{"compound": "TiC on nitride planes Al·Al·Al·Al·Al·Al·Al·Al·Al·Al·Al on GaN at +0% strain, In in channel plane 2", "method": "LDA", "remark": "planes in order from the GaN", "least buckling of a nitride plane [Å]": 0.55}